DFT results

Compound; System; Theory; Mean bond distance of the stretching bonds [Å]; Bond-projected interatomic force constant in Cartesian coordinates [eV/Å²]; H···O hydrogen bond distance [Å]
low-cristobalite SiO₂(101) (single-silanol coverage: 4.9 nm⁻²); band of the O-H stretch of hydrogen-bonded OH bonded to Hf and Si (one mode per cell) at the reacting site before the step O-HfBr3* + NH3 → O-HfBr2(NH2)* + HBr (earlier: HfBr4 binds at O-H and loses Br as HBr), 1.6 nm² cell; r2SCAN+rVV10; 0.979; 42.4; 2.11